DFT-r2SCAN run on CaInF₆, (001) thin film, about 13 Å thick, with chlorine in place of the outermost fluorine finished: workfunction = 8.72 eV
DFT-r2SCAN run on AuAg₄In(010) surface (space group Cmmm), thickness t = 12.5 Å (remark: doubtful) finished: electronic density of states near the Fermi level (within about 0.2 eV) = 0.260 states/eV per atom
DFT-PBEsol run on CaMgLaAg (space group P4mm), neutral La-site vacancy (V_La), periodic cell with 32 atoms finished: electronic density of states near the Fermi level (within about 0.4 eV) = 0.855 states/eV per atom
DFT-HSE06 run on RhPdBi₄ (space group P4/mmm) finished: electronic density of states near the Fermi level (within about 0.2 eV) = 0.376 states/eV per atom